Calculated properties

InScGaN3 (Cm, monoclinic) was studied in PBE (remark: doubtful: it includes the strain energy of another functional's geometry), where its formation energy equals -0.58 eV/atom.
Within PBEsol, the (110) surface of rock-salt SnSe (Fm-3m) (14.7 Å film) is found to have a mean distance to the nearest neighbour of 2.864 Å, a distance between the film's outermost nuclei of 12.38 Å and a shortest distance between two atoms of 2.810 Å.